Calculated properties

HSE06 ΔSCF on r²SCAN geometries run on germanium-I, Ga on a lattice site adjacent to P on a lattice site, at the measured lattice, charge 0, atom: Ge with 1 P at 2.40 Å and 3 Ge at 2.46 to 2.47 Å, 2.4 Å from the defect (remark: such values missed their lab check; one k-point can split like atoms by about 0.3 eV) finished: core-level Ge 2p binding-energy shift (relative to the perfect crystal) = 0.39 eV